Computed values

the magnesium cadmium zinc sulfide Mg2CdZnS4 (P4mm, no. 99) was studied in DFT (PBEsol), where its calculated band gap Eg equals 0.59 eV.